Calculated properties

formula; symmetry; case; functional; N(E) within ~0.4 eV of EF [states/eV per atom]
AlNb5; C2/m, monoclinic; Sn_{Al}, site fraction 1/4; r2SCAN; 0.861